Simulation summary

crystal, symmetry, method, density ρ [g/cc], ⟨dNN⟩ [Å], a [Å], b-axis length [Å], c [Å], "∠(a, c) of the conventional cell [deg]"
Cs₂K₂NiO₄, "Cm, monoclinic", hybrid DFT (HSE06), 3.956, 2.244, 9.886, 6.437, 6.664, 112.5